{"compound": "V₆C₂N", "space_group": "P3̄1m, trigonal", "system": "(101̄1) surface plane, V-terminated, with V and C beneath", "method": "r2SCAN", "surface energy per unit area [J/m^2]": 3.0}
{"compound": "orthorhombic perovskite yttrium orthocobaltite", "system": "missing cobalt atom (VCo)", "method": "r²SCAN with HSE06 band edges", "remark": "further charges may be stable", "unpaired electron count at charge -1": 0.00, "unpaired electron count at charge -2": 1, "unpaired electron count at charge -3": 0.00}